Simulation summary

## Ru2Si (Pnma), one extra Ru atom, having replaced one Si by kick-out, that Si pushed off its site
PBEsol + dilute-defect thermodynamics results
remark: not checked against measurements; may depend on the cell's size
effective formation energy at low temperature (stoichiometric crystal): 3.75 eV